DFT results

TiNb₂Cu [P4mm], substitutional Mo impurity at the Ti site (Mo_Ti), 1 out of 8; r2SCAN meta-GGA; density of states within about 0.4 eV of the Fermi level 0.961 states/eV per atom